Simulation summary

Task: estimate the HSE06 ΔSCF on r²SCAN+rVV10 geometries result for a surface Ti atom (bonded to 6 O; 1.4 Å below the adsorbate-free surface's top heavy atom; one of 2 alike) beside intact adsorbed butanal on hydroxylated anatase TiO2(001) at a terminal OH coverage of 4.7 nm⁻² (coverage 0.78 per nm²) (remark: the real surface's full reconstruction is left out; at best metastable, as a reacted form is lower; a bond of the surface opens; less sure for a transition metal in a compound).
Answer: Ti 2p3/2 binding energy shift relative to the substrate peak 0.06 eV

Task: estimate the r²SCAN ΔSCF on r²SCAN+rVV10 geometries result for a surface Ti atom (bonded to 5 N, and to Si of the adsorbate; 0.1 Å below the adsorbate-free surface's top heavy atom; one of 2 alike) beside the adsorbed product of the step Si2Cl6 → SiCl3* + SiCl3* (SiCl3 = trichlorosilyl) on bare TiN(100) (coverage 0.86 per nm²) (remark: its lab check passed, but had no case like this; the product may have lower forms).
Answer: Ti 2p3/2 binding energy shift relative to the substrate peak 0.04 eV, initial-state term of ΔEB(Ti 2p3/2) relative to the substrate line 0.01 eV and final-state relaxation term in BE(Ti 2p3/2) − BE(substrate Ti 2p3/2) 0.03 eV

Q: What does r²SCAN ΔSCF on r²SCAN+rVV10 geometries give for a surface Ti atom (bonded to 8 Si, and to Cl of the adsorbate; 0.1 Å above the adsorbate-free surface's top heavy atom) beside reacted SiH3Cl (split into SiH3 (on Si and Ti) and Cl (on Ti)) on clean C54-TiSi2(001) slab (coverage 0.64 per nm²) (remark: its lab check passed, but had no case like this; the thin slab distorts; the surface is metastable, as it has a lower form; other products may be lower)?
A: The Ti 2p3/2 binding energy shift relative to the substrate peak is 0.84 eV, the initial-state term of ΔEB(Ti 2p3/2) relative to the substrate line is 1.07 eV and the final-state relaxation term in BE(Ti 2p3/2) − BE(substrate Ti 2p3/2) is -0.23 eV.